Calculated properties

4H-SiC:Sn (P63mc, [Sn] = 1.3×10²¹ cm⁻³, 2.78% of C sites), periodic array of neutral dopants, site beside 4 Si (hexagonal), at the undoped r2SCAN lattice, site symmetry 3m, no spin-orbit coupling
functional: TASK on r²SCAN geometries
remark: not checked against measurements; another form is close in energy, and other methods may prefer it; the valence band edge is ill-defined
computed mean energy of the Sn p level in the gap (above the valence band edge): 0.77 eV
computed bottom of the Sn p level in the gap (above the valence band edge): 0.16 eV
computed top of the Sn p level in the gap (above the valence band edge): 1.46 eV
electron occupancy of the Sn p-derived defect level in the gap: 100 %
share on Sn of the Sn p level in the gap: 34 %